DFT results

| compound | system | method | distance from the Cu solute to the nearest Ir atom [Å] | net atomic charge of the Cu solute (Bader) [e] | atomic volume of the Cu solute (Voronoi) [Å3] |
|---|---|---|---|---|---|
| Cu at the Σ9 (221)[1-10] symmetric tilt grain boundary in fcc Ir | most stable site, one solute atom per 0.89 nm² | DFT-r2SCAN | 2.53 | 0.37 | 15.3 |